Computed values

Compound & Space group & Theory & in-plane strain for the best match to the Si(111) substrate without symmetry breaking [%] & Smallest commensurate supercell area on Si(111) with at most 2% strain [Å²] & Misfit strain for the best simple symmetry-preserving match to Si(111) [%] & Misfit strain for the best simple lattice match to Si(111) [%] \\
\hline
zinc-blende manganese monoarsenide & - & r2SCAN & 4.8 & 167 & 4.8 & 4.8 \\
rhombohedral K$_3$MoO$_4$F & R3m, No. 160 & r2SCAN & 3.1 & 167 & 3.1 & 3.1 \\
hexagonal CaZnOSe & P6$_3$mc, No. 186 & r2SCAN & 0.3 & 13 & 0.3 & 0.3 \\